Computed values

When the tungsten molybdenum silicide WMo2Si6 [Fmmm, orthorhombic] is calculated with PBEsol, the lowest optical phonon at the zone centre (negative if imaginary) is 153.6 cm⁻¹. When a (001) slab of CrIr4 intermetallic [I4/m, tetragonal] (3.8 Å slab) is calculated with LDA+SOC (remark: doubtful: it includes the strain energy of another functional's geometry), the surface energy is 3.5 J/m². When a neutral La vacancy (next to 2 Po and 4 Te) in La4PoTe3 [Pm-3m] (32-atom cell) is calculated with LDA, the density of states within about 0.4 eV of the Fermi level is 0.548 states/eV per atom. We ran PBEsol on a (10-10) slab of Sc3Ru2PdIn3 intermetallic [P-62m, hexagonal] (19.8 Å slab) and found that its surface energy is 1.5 J/m². We ran r²SCAN+SOC on substitutional Re on the Mo site (next to 2 V and 6 W) in VW5Mo6 intermetallic [Immm, orthorhombic] (substitution level 1/12) (remark: doubtful: it includes the strain energy of another functional's geometry) and found that its substitution energy is -0.2 eV. When substitutional C on the N site (site 2 of 4) in In2NP [P3m1, trigonal] (substitution level 1/12) is calculated with PBE0, the calculated gap between filled and empty levels is 0.000 eV. When Ga2TeSe [Pnma, orthorhombic] is calculated with rVV10, the bulk modulus is 27 GPa. When substitutional Se on the O site (5-fold site) in orthorhombic barium metaplumbate (substitution level 1/18) is calculated with r²SCAN+rVV10, the calculated widest gap near the Fermi level is 0.363 eV and the calculated gap between filled and empty levels is 0.363 eV. When NbSn intermetallic [Cmcm, orthorhombic] is calculated with PBEsol, the energy of formation is -0.1 eV per atom. We ran r2SCAN on substitutional Pd on the Ni site in Pt3NiCuAl3 intermetallic [R3, rhombohedral] (substitution level 1/4) and found that its density of states within about 0.4 eV of the Fermi level is 0.393 states/eV per atom. When a sheet of BiSbSe2Te [P21/m, monoclinic] (1 ML) is calculated with HSE06+D3, the ionization potential is 6.0 eV. When substitutional Zn on the Ga site in Ti2Ni4CdGa intermetallic [P4/mmm, tetragonal] (substitution level 1/4) is calculated with r2SCAN, the lattice constant a is 4.225 Å, the lattice constant c is 5.922 Å, the mean distance from the doped site to its 8 nearest neighbours is 2.565 Å and the change in volume per atom is -0.150 %. When a sheet of zirconium tin selenide ZrSnSe4 [Cmc21, orthorhombic] (2-layer-thick film) is calculated with HSE12s, the calculated smallest direct gap is 1.300 eV. When FePt2Sn4 intermetallic [P-1, triclinic] is calculated with r2SCAN, the density of states within about 0.4 eV of the Fermi level is 0.362 states/eV per atom and the largest spin moment on one atom is 2.881 μB. We ran vdW-DF-C09 on a neutral Rh-on-Ca antisite in calcium rhodium phosphide Ca2Rh3P [R-3m, rhombohedral] (24-atom supercell, elemental reference states) (remark: doubtful: it includes the strain energy of another functional's geometry) and found that its defect formation energy is 2.5 eV. When substitutional Sc on the Ca site in cubic antiperovskite Ca3GeO (substitution level 1/24) is calculated with r2SCAN, the lattice constant a is 4.699 Å and the change in volume per atom is -1.065 %.